Calculations on the formation of the H2O⁺/ZrF4⁻ ion pair in electron collisions with free ZrF4(OH2) molecules with r²SCAN-D4//ωB97X-D3(BJ) (remark: not checked against measurements) yield a thermochemical threshold energy at 0 K of 12.48 eV.
With CCSD(T)//ωB97X-D3(BJ), we obtain for the dipolar dissociation (DD) channel e⁻ + WH2Cl4 → Cl⁻ + [WH2Cl3]⁺ + e⁻ (gas phase) (remark: not checked against measurements) a thermochemical threshold energy at 0 K of 7.37 eV.
Calculations on the dipolar dissociation (DD) channel e⁻ + AsHBr → H⁻ + [AsBr]⁺ + e⁻ (gas phase) with CCSD(T)//ωB97X-D3(BJ) (remark: not checked against measurements) yield a thermochemical threshold energy at 0 K of 10.74 eV.
With PBE0-D3(BJ)//ωB97X-D3(BJ), we obtain for the gas-phase ion-pair formation e⁻ + SnH3(NHMe) → SnH3⁻ + NHMe⁺ (rearranged) + e⁻ (remark: not checked against measurements) a thermochemical threshold energy at 0 K of 6.94 eV.